DFT results

[HSE06] Sr4SSe3 (P2/c), (010) surface, 8.7 Å thick: surface energy = 0.74 J m-2
[r²SCAN] Fe8Al2Si (C2/m), (001) surface, 10.6 Å film (remark: doubtful: it includes the strain energy of another functional's geometry): surface energy = 2.27 J m-2
[r²SCAN] Au2SbTe (R-3m), (11-20) surface, 8.1 Å thick: surface energy = 0.53 J m-2
[r²SCAN] InSeO3F (P-1), (001) surface, 6.5 Å film (remark: doubtful: it includes the strain energy of another functional's geometry): surface energy = 0.34 J m-2